Computed values

Task: estimate the r2SCAN result for amorphous Si0.8Sn0.2O1.22N0.52 on GaN (remark: a learned potential made the glass).
Answer: dielectric layer mass density 3.096 g cm⁻³ and optical dielectric constant of the insulator 3.001

Q: What does r2SCAN give for a film of amorphous Tb2O3 on 1L WSe2 (remark: a learned potential made the glass; this method failed its lab check)?
A: The dielectric layer mass density is 7.695 g cm⁻³ and the optical dielectric constant of the insulator is 3.812.

Task: estimate the r2SCAN result for amorphous Mg0.6Al0.4O1.2 on monolayer MoS2 (remark: a learned potential made the glass; this method failed its lab check).
Answer: dielectric layer mass density 2.823 g cm⁻³ and optical dielectric constant of the insulator 2.707

Q: What does r2SCAN give for a film of amorphous Zr0.9Ti0.1O2 on 1L MoSe2 (remark: a learned potential made the glass; this method failed its lab check)?
A: The dielectric layer mass density is 5.157 g cm⁻³ and the optical dielectric constant of the insulator is 4.598.

Q: What does r2SCAN give for a film of amorphous Sr0.6La0.4O1.2 on InGaAs2 (remark: a learned potential made the glass; this method failed its lab check)?
A: The dielectric layer mass density is 4.773 g cm⁻³ and the optical dielectric constant of the insulator is 3.471.

Task: estimate the r2SCAN result for a film of amorphous Si0.9Y0.1O1.67N0.19 on GaN (remark: a learned potential made the glass).
Answer: dielectric layer mass density 2.515 g cm⁻³ and optical dielectric constant of the insulator 2.402

Task: estimate the r2SCAN result for a film of amorphous Hf0.7Sr0.3O1.03N0.44 on GaN (remark: a learned potential made the glass).
Answer: dielectric layer mass density 7.419 g cm⁻³ and optical dielectric constant of the insulator 4.256

Q: What does r2SCAN give for a film of amorphous B0.6Zn0.4O0.79N0.34 on Si (remark: a learned potential made the glass; this method failed its lab check)?
A: The dielectric layer mass density is 3.165 g cm⁻³ and the optical dielectric constant of the insulator is 2.971.

Q: What does r2SCAN give for a film of amorphous Zr0.6Al0.4O1.8 on Si (remark: a learned potential made the glass; this method failed its lab check)?
A: The dielectric layer mass density is 4.509 g cm⁻³ and the optical dielectric constant of the insulator is 3.832.

Task: estimate the r2SCAN result for a film of amorphous Al0.6Si0.4O1.7 on Si (remark: a learned potential made the glass; this method failed its lab check).
Answer: dielectric layer mass density 2.423 g cm⁻³ and optical dielectric constant of the insulator 2.313

Q: What does r2SCAN give for a film of amorphous Hf2La2O7 on 4H-SiC (remark: a learned potential made the glass)?
A: The dielectric layer mass density is 7.391 g cm⁻³ and the optical dielectric constant of the insulator is 4.081.

Task: estimate the r2SCAN result for a film of amorphous Zr0.6Al0.4O1.8 on GaN (remark: a learned potential made the glass).
Answer: dielectric layer mass density 4.509 g cm⁻³ and optical dielectric constant of the insulator 3.832